Simulation summary

r2SCAN meta-GGA predicts that a substitutional indium impurity at the aluminum site (In$_{Al}$) in cubic platinum dialuminide (Fm$\bar{3}$m) has a net Bader charge of indium of 0.57 e, a magnetic moment on the In atom of 0 Bohr magnetons, a relaxation volume of 7.3 Å³, a minimum In-Pt distance of 2.67 Å and a minimum In-Al distance of 2.98 Å.